Computed values

RPBE//r2SCAN+rVV10 gives the reaction C5H9O2* + H2O → tBuCOOH + OH* at a full inhibitor layer of pivalic acid (bound by tBuCOOH → C5H9O2* + ½ H2; 3.4 per nm²) on clean (111) facet of Cu (1.48 nm² periodic slab model) (remark: r2SCAN+rVV10 missed its lab check on layers' densities and losses) an energy of the adsorbed products relative to the separated reactants of 0.48 eV, a reaction energy from the separated reactants to the separated products of -1.01 eV and a ΔE_des (gaseous product) of -1.49 eV. r2SCAN+rVV10 gives the reaction Si-O + HF → Si-F + H-O of one molecule with one Si-O bond in MgSiO3 glass (local environment of one typical 1.62 Å bond: 4 O around the attacked Si, 1 Si and 2 Mg around the leaving O, whose remaining bonds make 98° and 130° with that bond) (remark: this method missed its lab check on reaction energies; a learned potential made the glass; other bonds change too; the search is unsure in glasses with a metal) an overall reaction energy from the free gas molecule and guest-free glass to the product (negative if downhill) of -0.22 eV. r2SCAN+rVV10 gives the reaction butanal → C4H8O* (in which the surface's Si-N bond parts) on amorphous Si3N4 with 4.3 NH2 and 4.3 NH per 100 Å² of surface (1.16 nm² periodic slab model) (remark: not checked against measurements; its edge-sharing tetrahedra may be unusually reactive; one patch of a glass that a learned potential made; the slab has a lower form) an energy of the adsorbed products relative to the separated reactants of -1.63 eV. rev-vdW-DF2//r2SCAN+rVV10 gives the reaction O-[C5H13O2Si]* + Hf(NMe2)4 → O-Hf(NMe2)3* + [C5H13O2Si]NMe2 (Hf(NMe2)4 = tetrakis(dimethylamido)hafnium) at a full inhibitor layer of trimethoxy(propyl)silane (bound by Si(nPr)(OMe)3 + H* → SiC5H13O2* + CH4O; 2.0 per nm²) on amorphous TiO2 with 4.1 OH/nm² (1.46 nm² periodic slab model) (remark: not checked against measurements; one patch of a glass that a learned potential made; the separated products may be too high) a reaction energy from the separated reactants to the separated products of -0.35 eV. optB88-vdW//rev-vdW-DF2 predicts that breakdown of CNC(CH2)NC already adsorbed on nickel (111) into CH2CNC* and CN* (remark: not checked against measurements) has a reaction energy for separately adsorbed reactants and products of 0.84 eV. RPBE//rev-vdW-DF2 predicts that the bond scission of adsorbed Ru(C2H4)Cl(CO)3 that gives RuCl(CO)3* and C2H4* on the Al-terminated (100) surface of RuAl (remark: this method puts whole depositions too far uphill) has a reaction energy for separately adsorbed reactants and products of -0.78 eV. RPBE//rev-vdW-DF2 gives breakdown of CH2C(C)CO already adsorbed on ruthenium (10-15) into CH2CC* and CO* (remark: not checked against measurements) a reaction energy for separately adsorbed reactants and products of -1.13 eV. r2SCAN+rVV10//rev-vdW-DF2 gives the bond scission of adsorbed Mo(OH)Cl4 that gives MoCl4* and OH* on the Si-terminated (110) surface of Mo3Si (remark: this method puts whole depositions too far uphill) a reaction energy for separately adsorbed reactants and products of 0.08 eV.